Computed values

Calculations on a C atom occupying a N lattice site (next to 1 Al and 3 Ga) in Al₂Ga₅InN₈ in P4̄m2, tetragonal (1 in 16) with DFT-r2SCAN yield a computed widest gap near the Fermi level of 2.025 eV and a computed gap between filled and empty levels of 0.000 eV.
With DFT-r2SCAN, we obtain for a neutral Sn vacancy in IrPdZnSn in I-4m2 (32-atom cell, from the pure elements) a formation energy of 1.28 eV.
Calculations on the TiZrHf₂N₄(112̄0) surface in R3̄m, rhombohedral (6.3 Å film) with r2SCAN+rVV10 yield a work function of 3.31 eV.
With PET-OMat-S (machine-learned potential), we obtain for a Pd atom occupying a Pt lattice site in In₅PtZr in P4/mmm, tetragonal (1 in 4) a substitution energy of 0.08 eV.
With r2SCAN+D3(BJ)-ATM, we obtain for a W atom occupying a Nb lattice site (site 1 of 2) in VNb₂Ti₃N₆ in Pmm2, orthorhombic (1 in 8) a density of states within about 0.4 eV of the Fermi level of 0.428 states/eV per atom, a spin polarisation near the Fermi level of 7.72 %, a net spin moment of the cell of 5.789 μB and a largest spin moment on one atom of 1.595 μB.
With DFT-r2SCAN, we obtain for a Ge atom occupying a Si lattice site in NiIr₃Si₂ in P4̄m2, tetragonal (1 in 8) a substitution energy of 1.35 eV.
With DFT-PBEsol, we obtain for an Au atom occupying a Si lattice site (next to 6 Co and 3 Ti) in CoTiSi in P6̄2m, hexagonal (1 in 9) a lattice constant a of 5.942 Å, a lattice constant c of 3.778 Å, a mean distance from the doped site to its 9 nearest neighbours of 2.531 Å and a change in volume per atom of 2.161 %.
With MS-PBEl, we obtain for a Ca atom occupying a Na lattice site in OsLaNaH₆ in F4̄3m, cubic (1 in 8) (remark: doubtful: it includes the strain energy of another functional's geometry) a substitution energy of 0.04 eV.
Calculations on a neutral Al-site vacancy (site 1 of 3) in Al₃GaSb₄ in Pm, monoclinic (32-atom cell) with DFT-PBEsol yield a computed widest gap near the Fermi level of 0.348 eV and a computed gap between filled and empty levels of 0.000 eV.
With DFT-r2SCAN, we obtain for a neutral B-site vacancy (site 2 of 2) in Ga₂BP₃ in P3m1, trigonal (48-atom cell) a mean outward shift of the defect site's first shell of neighbours of 0.014 Å and a largest shift of a host atom of 0.539 Å.
With rev-vdW-DF2, we obtain for AlPt₂Co₃ in P4/mmm, tetragonal (remark: doubtful: it includes the strain energy of another functional's geometry) a formation energy of -0.18 eV per atom.
With DFT-HSE06, we obtain for a neutral Te-site vacancy (site 8 of 8) in Zn₇CdTe₈ in P3m1, trigonal (48-atom cell) a mean outward shift of the defect site's first shell of neighbours of -0.058 Å and a largest shift of a host atom of 1.267 Å.
Calculations on cubic stannous telluride with DFT-r2SCAN yield a lattice constant a of 6.373 Å, a density of 6.321 g/cm³, a mean distance to the nearest neighbour of 3.186 Å and a mean distance from Sn to its 6 nearest neighbours of 3.186 Å. Experimentally, it has a = 6.298 Å (cubic) and a density of 6.43 g/cm³ (NaCl type).
With DFT-r2SCAN, we obtain for Y4ScAg5 in P4/mmm a volume of 23.0 Å³ per atom.
Calculations on Ni₅ZrSc₄ in P4/mmm, tetragonal with MACE-MPA-0 (machine-learned potential) yield an elastic constant C44 of 38.92 GPa, a Poisson's ratio (Hill average) of 0.326, a longitudinal speed of sound in a polycrystal of 5.342 km/s, a transverse speed of sound in a polycrystal of 2.716 km/s and an elastic Debye temperature of 357.9 K.
Calculations on A15 triniobium germanide in Pm3̄n, cubic with HSEsol yield a density of states within about 0.4 eV of the Fermi level of 0.912 states/eV per atom.
Calculations on V2WMoTe8 in Pmm2 with rVV10 yield a lattice constant a of 3.620 Å, a lattice constant b of 13.81 Å and a lattice constant c of 6.330 Å.
Calculations on the Ni₂CoMoSi₅(010) surface in Imm2, orthorhombic (5.7 Å film) with DFT (LDA) yield a work function of 4.72 eV.
With DFT-PBEsol, we obtain for an Ag atom occupying an Au lattice site in Ga₂Zn₂Au₂Ca in R3̄m, rhombohedral (25% Ag) a density of states within about 0.4 eV of the Fermi level of 0.366 states/eV per atom.
Calculations on the (001) surface of Sr2AlO4 in I4/mmm (6.2 Å film) with DFT-r2SCAN yield a mean distance to the nearest neighbour of 2.100 Å, a distance between the film's outermost nuclei of 3.847 Å and a shortest distance between two atoms of 1.893 Å.
Calculations on the Bi₅Ga₂Ba₅(110) surface in C2/m, monoclinic (4.5 Å film) with DFT-PBEsol yield a work function of 2.56 eV.
With DFT-PBEsol, we obtain for a (100) thin film of Zn₂Y₂Ca (about 12 Å thick (on the ordered crystal's own axes)) a work function of 3.45 eV.
With HISS, we obtain for the (101) surface of Hf5Ru4Ni in P4/mmm (12.5 Å film) (remark: doubtful: it includes the strain energy of another functional's geometry) a surface energy of 2.90 J/m².
Calculations on the (10-10) surface of SrLa2Cu6 in P6/mmm (12.8 Å film) with r2SCAN+SOC yield a density of states within about 0.2 eV of the Fermi level of 0.728 states/eV per atom.
Calculations on Ta4GaTe3SeS4 in R3m with DFT-HSE06 yield a formation energy of -0.87 eV per atom.
With HSEsol, we obtain for AlCaLiN₂ in P2₁/c, monoclinic a computed widest gap near the Fermi level of 3.972 eV and a computed gap between filled and empty levels of 3.972 eV.
With DFT-r2SCAN, we obtain for the HgBaKSb(110) surface in F4̄3m, cubic (11.6 Å film) an ionization potential of 2.99 eV.
Calculations on SnPd₂Ca₂Ge₃ in Cm, monoclinic with SOGGA yield a density of states within about 0.4 eV of the Fermi level of 0.349 states/eV per atom.
Calculations on a neutral Ta-on-Ti antisite (next to 4 Ge and 6 Si) in Ti3TaGe2Si6 in C222 (48-atom cell, from the pure elements) with DFT-PBEsol yield a formation energy of 0.42 eV.
With MACE-MPA-0 (machine-learned potential), we obtain for Zr substituting for Hf in HfTaMn2 in P4/mmm (1 in 8) a substitution energy of 0.31 eV.
With DFT-r2SCAN, we obtain for the HfSrB₂C₂(112̄0) surface in P3̄m1, trigonal (4.4 Å film) a work function of 2.49 eV.
With DFT-PBEsol, we obtain for a neutral C interstitial defect in InLa₃O₃ in C2/m, monoclinic (28-atom cell) (remark: doubtful: it relaxed to a cell whose proportions differ from the given one's by over 8%) a density of states within about 0.4 eV of the Fermi level of 0.301 states/eV per atom.